Calculations on the reaction O-H* + Ru(tmm)(CO)3 → O-Ru(CO)3(tmm·H)* (Ru(tmm)(CO)3 = tricarbonyl(trimethylenemethane)ruthenium) at a full inhibitor layer of (dimethylamino)trimethylsilane (bound by SiMe3(NMe2) + H* → SiC3H9* + C2H7N; 3.3 per nm²), less one molecule per cell, on Si0.5Ge0.5(100):OH,H with OH on Si and H on Ge in each dimer, alternating sides along the row (1.22 nm² periodic slab, gas held at 10 Pa) with transition-state theory on rev-vdW-DF2//r²SCAN+rVV10 (remark: not checked against measurements; one random arrangement of the alloy; with estimated vibrations) yield a Arrhenius activation energy of the reaction from the adsorbed state (250 °C) of 1.39 eV, a log10 of the rate constant of the reaction from the adsorbed state in s⁻¹ (250 °C) of -1.4, a log10 of the reverse rate constant in s⁻¹ (250 °C) of 4.8 and a log10 of the forward rate per site in s⁻¹, ignoring the reverse reaction (250 °C) of -11.4.
With transition-state theory on optB88-vdW//r²SCAN+rVV10, we obtain for the reaction O-[C3H9Si]* + HfCl4 → O-HfCl3* + [C3H9Si]Cl at a full inhibitor layer of (dimethylamino)trimethylsilane (bound by SiMe3(NMe2) + H* → SiC3H9* + C2H7N; 3.4 per nm²) on (OH + H)/Si(100)-(2×1) (1 OH and 1 H per dimer, all OH on the same side of the row) (1.18 nm² periodic slab, gas held at 10 Pa) (remark: not checked against measurements; from a constrained structure, not a true saddle; with estimated vibrations) a Arrhenius activation energy of the reaction from the adsorbed state (250 °C) of 3.42 eV, a log10 of the rate constant of the reaction from the adsorbed state in s⁻¹ (250 °C) of -21.5 and a log10 of the reaction probability per collision (250 °C) of -34.9.
Calculations on the reaction [C4H9S]* + InCp → C5H5* + [C4H9S]In (InCp = (cyclopentadienyl)indium) at a full inhibitor layer of butanethiol (bound by BuSH → C4H9S* + ½ H2; 5.9 per nm²) on bare molybdenum(110) (1.54 nm² periodic slab, gas held at 10 Pa) with transition-state theory on optB88-vdW//r²SCAN+rVV10 (remark: not checked against measurements; a higher saddle may lie on the way; an unconfirmed saddle; with estimated vibrations) yield a Arrhenius activation energy of the reaction from the adsorbed state (250 °C) of 2.44 eV, a log10 of the rate constant of the reaction from the adsorbed state in s⁻¹ (250 °C) of -11.8 and a log10 of the reaction probability per collision (250 °C) of -25.4.
Calculations on the reaction HfCp2Me2 → C12H15Hf* + H* (by C-H scission; HfCp2Me2 = bis(cyclopentadienyl)dimethylhafnium) at a full inhibitor layer of trimethoxy(propyl)silane (bound by Si(nPr)(OMe)3 → SiC6H15O3* + ½ H2; 1.9 per nm²) on bare ruthenium(0001) (1.57 nm² periodic slab, gas held at 10 Pa) with transition-state theory on r²SCAN+rVV10 (remark: not checked against measurements; an unconfirmed saddle; the inhibitors move aside, over an unknown barrier; with estimated vibrations) yield a Arrhenius activation energy of the reaction from the adsorbed state (250 °C) of 0.81 eV, a log10 of the prefactor of the reaction from the adsorbed state in s⁻¹ (250 °C) of 10.6, a log10 of the rate constant of the reaction from the adsorbed state in s⁻¹ (250 °C) of 2.8, a log10 of the reverse rate constant in s⁻¹ (250 °C) of 4.7 and a log10 of the reaction probability per collision (250 °C) of -9.5.
Calculations on the reaction O-H* + HfCl4 → O-HfCl3* + HCl at a full inhibitor layer of 1,2,4-triazole (bound by triazole + OH* → C2H2N3* + H2O; 4.2 per nm²), less one molecule per cell, on amorphous HfO2 with 6.7 OH per nm² (1.19 nm² cell, gas at 10 Pa) with transition-state theory on ωB97M-V//r²SCAN+rVV10 (remark: not checked against measurements; an unconfirmed saddle; one patch of a glass that a learned potential made; with estimated vibrations) yield a Arrhenius activation energy of the reaction from the adsorbed state (250 °C) of 1.22 eV, a log10 of the rate constant of the reaction from the adsorbed state in s⁻¹ (250 °C) of 1.4 and a log10 of the reaction probability per collision (250 °C) of -1.8.
Calculations on the reaction O-H* + Ru(tmm)(CO)3 → O-Ru(CO)3(tmm·H)* (Ru(tmm)(CO)3 = tricarbonyl(trimethylenemethane)ruthenium) at a full inhibitor layer of (dimethylamino)trimethylsilane (bound by SiMe3(NMe2) + H* → SiC3H9* + C2H7N; 2.5 per nm²) on SiO2(101) (α-cristobalite, 4.9 single SiOH/nm²) (1.63 nm² periodic slab, gas held at 10 Pa) with transition-state theory on ωB97M-V//r²SCAN+rVV10 (remark: not checked against measurements; from a constrained structure, not a true saddle; with estimated vibrations) yield a Arrhenius activation energy of the reaction from the adsorbed state (250 °C) of 2.19 eV, a log10 of the rate constant of the reaction from the adsorbed state in s⁻¹ (250 °C) of -8.7, a log10 of the reverse rate constant in s⁻¹ (250 °C) of 3.1 and a log10 of the forward rate per site in s⁻¹, ignoring the reverse reaction (250 °C) of -18.1.
With transition-state theory on optB88-vdW//r²SCAN+rVV10, we obtain for the reaction Ru(PhEt)* + H2 → Ru(PhEt)(H2) (which leaves the surface, with the co-reactant's H-H bond parted) on amorphous Si3N4 with 4.3 NH2 and 4.3 NH per nm², carrying the product of Ru(PhEt)(Et-chd) → Ru(PhEt)* + Et-chd (1.16 nm² cell, gas at 10 Pa) (remark: not checked against measurements; a higher saddle may lie on the way; a lower path may exist; a spin crossing wasn't calculated; an upper limit; includes a rearrangement of the surface; its edge-sharing tetrahedra may be unusually reactive; its electronic state is in doubt; one patch of a glass that a learned potential made; the precursor's own reaction is doubtful; the reference surface relaxed to a lower form; the slab has a lower form; the surface rearranged as it relaxed) a Arrhenius activation energy of the reaction from the adsorbed state (250 °C) of 0.33 eV and a log10 of the rate constant of the reaction from the adsorbed state in s⁻¹ (250 °C) of 7.6.
Calculations on the reaction Hf(NMe2)4 → C8H23HfN4* + H* (by C-H scission, on the surface's metal atoms; Hf(NMe2)4 = tetrakis(dimethylamido)hafnium) at a full inhibitor layer of aniline (bound by aniline → C6H6N* + ½ H2; 3.5 per nm²) on W(110) with a (2×1) overlayer of 0.5 ML O in threefold hollow sites (1.70 nm² periodic slab, gas held at 10 Pa) with transition-state theory on optB88-vdW//r²SCAN+rVV10 (remark: not checked against measurements; with estimated vibrations) yield a Arrhenius activation energy of the reaction from the adsorbed state (250 °C) of 1.72 eV, a log10 of the rate constant of the reaction from the adsorbed state in s⁻¹ (250 °C) of -8.5 and a log10 of the reaction probability per collision (250 °C) of -20.9.
With transition-state theory on r²SCAN+rVV10, we obtain for the reaction HfCl4 → HfCl3* + Cl* at a full inhibitor layer of ethanol (bound by EtOH → C2H5O* + ½ H2; 7.8 per nm²) on bare cubic TaN(100), distorted (1.54 nm² cell, gas at 10 Pa) (remark: not checked against measurements; from a constrained structure, not a true saddle; its electronic state is in doubt; the ideal slab's distortion is peculiar to this cell; with estimated vibrations) a Arrhenius activation energy of the reaction from the adsorbed state (250 °C) of 3.57 eV, a log10 of the prefactor of the reaction from the adsorbed state in s⁻¹ (250 °C) of 11.6, a log10 of the rate constant of the reaction from the adsorbed state in s⁻¹ (250 °C) of -22.8 and a log10 of the reaction probability per collision (250 °C) of -36.8.
With transition-state theory on r²SCAN+rVV10, we obtain for the reaction O-H* + SiMe2(NMe2)2 → O-SiMe2(NMe2)* + HNMe2 (SiMe2(NMe2)2 = bis(dimethylamino)dimethylsilane) on wurtzite-type CoO(0001) surface with a bridging OH coverage of 5.7 nm⁻² (model of the native oxide of Co) (1.40 nm² periodic slab, gas held at 10 Pa) (remark: this method missed its lab check on sticking probabilities; a lower path may exist; includes a rearrangement of the surface; with estimated vibrations) a Arrhenius activation energy of the reaction from the adsorbed state (250 °C) of 1.14 eV, a log10 of the prefactor of the reaction from the adsorbed state in s⁻¹ (250 °C) of 14.9 and a log10 of the rate constant of the reaction from the adsorbed state in s⁻¹ (250 °C) of 3.9.
Calculations on the reaction Ru(dmpd)* + H2 → RuH(dmpd)* + H* (with that H on an atom that held the fragment) on amorphous TiO2 with 4.1 OH/nm² after O-H* + Ru(dmpd)2 → O-Ru(dmpd)* + Hdmpd (1.46 nm² periodic slab, gas held at 10 Pa) with transition-state theory on optB88-vdW//r²SCAN+rVV10 (remark: not checked against measurements; one patch of a glass that a learned potential made; the precursor's own reaction is doubtful) yield a Arrhenius activation energy of the reaction from the adsorbed state (250 °C) of 0.54 eV, a log10 of the rate constant of the reaction from the adsorbed state in s⁻¹ (250 °C) of 7.5, a log10 of the reverse rate constant in s⁻¹ (250 °C) of 7.0 and a log10 of the forward rate per site in s⁻¹, ignoring the reverse reaction (250 °C) of 0.1.
Calculations on the reaction Mo(NMe2)3* + H2 → MoH(NMe2)2* + HNMe2 (with further changes of bonds) on hydroxylated monoclinic ZrO2(-111), with 4.5 bridging OH per nm², carrying the product of O-H* + Mo(NMe2)4 → O-Mo(NMe2)3* + HNMe2 (1.33 nm² periodic slab, gas held at 10 Pa) with transition-state theory on HSE06-D3(BJ)//r²SCAN+rVV10 (remark: not checked against measurements; a barrierless path may exist; a bond of the adsorbed molecule is much longer than in the gas; includes a rearrangement of the surface; the precursor's own reaction is doubtful) yield a Arrhenius activation energy of the reaction from the adsorbed state (250 °C) of 0.66 eV and a log10 of the rate constant of the reaction from the adsorbed state in s⁻¹ (250 °C) of 6.7.
With transition-state theory on rev-vdW-DF2//r²SCAN+rVV10, we obtain for the reaction [C2H5S]* + Mo(CO)6 → [C2H5S]Mo(CO)5* + CO at a full inhibitor layer of ethanethiol (bound by EtSH → C2H5S* + ½ H2; 5.0 per nm²), less one molecule per cell, on bare TiN(100) (1.78 nm² cell, gas at 10 Pa) (remark: not checked against measurements; with estimated vibrations) a Arrhenius activation energy of the reaction from the adsorbed state (250 °C) of 0.98 eV, a log10 of the rate constant of the reaction from the adsorbed state in s⁻¹ (250 °C) of 3.7 and a log10 of the reaction probability per collision (250 °C) of -11.3.
With transition-state theory on r²SCAN+rVV10, we obtain for the reaction Hf(MeCp)2Me(OMe) → Hf(MeCp)2(OMe)* + Me* (Hf(MeCp)2Me(OMe) = methoxo(methyl)bis(methylcyclopentadienyl)hafnium) on bare Pt(111) (1.07 nm² cell, gas at 10 Pa) (remark: this method missed its lab check on sticking probabilities; a higher saddle may lie on the way; an approximate top, which may be no true saddle; its electronic state is in doubt; the saddle may be that of another motion; with estimated vibrations) a Arrhenius activation energy of the reaction from the adsorbed state (250 °C) of 0.22 eV, a log10 of the prefactor of the reaction from the adsorbed state in s⁻¹ (250 °C) of 13.1, a log10 of the rate constant of the reaction from the adsorbed state in s⁻¹ (250 °C) of 10.9, a log10 of the reverse rate constant in s⁻¹ (250 °C) of -7.4 and a log10 of the reaction probability per collision (250 °C) of 0.0.
With transition-state theory on rev-vdW-DF2//r²SCAN+rVV10, we obtain for the reaction C5H7O2* + H2O → Hacac + OH* at a full inhibitor layer of acetylacetone (enol) (bound by Hacac + OH* → C5H7O2* + H2O; 2.5 per nm²) on amorphous RuO2 film on Ru(0001) bearing 3.8 OH/nm² (model of the native oxide on Ru) (1.57 nm² periodic slab, gas held at 10 Pa) (remark: r2SCAN+rVV10 missed its lab check on layers' densities and losses; a higher saddle may lie on the way; an unconfirmed saddle; its electronic state is in doubt; one patch of a glass that a learned potential made; the saddle covers only an earlier part of the step) a Arrhenius activation energy of the reaction from the adsorbed state (250 °C) of 1.16 eV, a log10 of the rate constant of the reaction from the adsorbed state in s⁻¹ (250 °C) of 2.4 and a log10 of the reaction probability per collision (250 °C) of -5.9.
With transition-state theory on optB88-vdW//r²SCAN+rVV10, we obtain for the reaction Ru(EtCp)2 → C14H17Ru* + H* (by C-H scission; Ru(EtCp)2 = bis(ethylcyclopentadienyl)ruthenium) at a full inhibitor layer of butylphosphonic acid (bound by BuPO3H2 + OH* → PC4H10O3* + H2O; 3.4 per nm²) on OH-terminated a-MoO3 (4.1 OH/nm²) as a model for molybdenum native oxide (1.46 nm² periodic slab, gas held at 10 Pa) (remark: not checked against measurements; a structure isn't fully relaxed; from a constrained structure, not a true saddle; one patch of a glass that a learned potential made; with estimated vibrations) a Arrhenius activation energy of the reaction from the adsorbed state (250 °C) of 2.48 eV, a log10 of the rate constant of the reaction from the adsorbed state in s⁻¹ (250 °C) of -10.3, a log10 of the reverse rate constant in s⁻¹ (250 °C) of -1.7 and a log10 of the forward rate per site in s⁻¹, ignoring the reverse reaction (250 °C) of -16.3.
Calculations on the reaction [C4H9S]* + Hf(NMe2)4 → NMe2* + [C4H9S]Hf(NMe2)3 (Hf(NMe2)4 = tetrakis(dimethylamido)hafnium) at a full inhibitor layer of butanethiol (bound by BuSH + OH* → C4H9S* + H2O; 5.8 per nm²) on hydroxylated hexagonal La2O3(0001), with 10.0 OH per nm² (1.20 nm² cell, gas at 10 Pa) with transition-state theory on ωB97M-V//r²SCAN+rVV10 (remark: not checked against measurements; from a constrained structure, not a true saddle; the slab has a lower form; the surface has many forms, and lower ones may exist; with estimated vibrations) yield a Arrhenius activation energy of the reaction from the adsorbed state (250 °C) of 9.06 eV, a log10 of the rate constant of the reaction from the adsorbed state in s⁻¹ (250 °C) of -80.1 and a log10 of the reaction probability per collision (250 °C) of -93.6.
Calculations on the reaction Ru(dmbd)(CO)3 → RuC9H10O3* (in which its C bonds to the surface's O; Ru(dmbd)(CO)3 = tricarbonyl(2,3-dimethylbutadiene)ruthenium) on amorphous InGaZnO4 with 6.9 OH per nm² (1.16 nm² cell, gas at 10 Pa) with transition-state theory on optB88-vdW//r²SCAN+rVV10 (remark: r2SCAN+rVV10 missed its lab check on sticking probabilities; one patch of a glass that a learned potential made; the slab has a lower form; with estimated vibrations) yield a Arrhenius activation energy of the reaction from the adsorbed state (250 °C) of 0.93 eV, a log10 of the rate constant of the reaction from the adsorbed state in s⁻¹ (250 °C) of 2.7, a log10 of the reverse rate constant in s⁻¹ (250 °C) of 7.0 and a log10 of the forward rate per site in s⁻¹, ignoring the reverse reaction (250 °C) of -2.5.
With transition-state theory on optB88-vdW//r²SCAN+rVV10, we obtain for the reaction MoO2Br* + H2 → MoHO2* + HBr on amorphous WO3 with 4.1 OH per nm² (a model of tungsten's native oxide), carrying the product of O-H* + MoO2Br2 → O-MoO2Br* + HBr (1.46 nm² cell, gas at 10 Pa) (remark: not checked against measurements; one patch of a glass that a learned potential made) a Arrhenius activation energy of the reaction from the adsorbed state (250 °C) of 1.08 eV, a log10 of the rate constant of the reaction from the adsorbed state in s⁻¹ (250 °C) of -0.3, a log10 of the reverse rate constant in s⁻¹ (250 °C) of 11.1, a Arrhenius activation energy of desorption of the gaseous product (250 °C) of 0.31 eV, a log10 of the rate constant of desorption of the gaseous product in s⁻¹ (250 °C) of 11.2 and a log10 of the reaction probability per collision (250 °C) of -12.6.
With transition-state theory on rev-vdW-DF2//r²SCAN+rVV10, we obtain for the reaction [C4H9S]* + MoO2Cl2 → Cl* + [C4H9S]MoO2Cl at a full inhibitor layer of butanethiol (bound by BuSH → C4H9S* + ½ H2; 5.7 per nm²) on bare iridium(111) (1.59 nm² periodic slab, gas held at 10 Pa) (remark: not checked against measurements; from a constrained structure, not a true saddle; the top may be a constrained point on the way into the layer; with estimated vibrations) a Arrhenius activation energy of the reaction from the adsorbed state (400 °C) of 2.57 eV, a log10 of the rate constant of the reaction from the adsorbed state in s⁻¹ (400 °C) of -7.1 and a log10 of the reaction probability per collision (400 °C) of -20.8.
With transition-state theory on optB88-vdW//r²SCAN+rVV10, we obtain for the reaction [C6H5N]H* + Hf(NMe2)4 → [C6H5N]Hf(NMe2)3* + HNMe2 (Hf(NMe2)4 = tetrakis(dimethylamido)hafnium) at a full inhibitor layer of aniline (bound by aniline → C6H6N* + ½ H2; 3.4 per nm²) on bare W-terminated WC(0001) (0.88 nm² periodic slab, gas held at 10 Pa) (remark: not checked against measurements; crowded by its periodic images; the layer has a lower form; with estimated vibrations) a Arrhenius activation energy of the reaction from the adsorbed state (250 °C) of 0.17 eV and a log10 of the rate constant of the reaction from the adsorbed state in s⁻¹ (250 °C) of 6.7.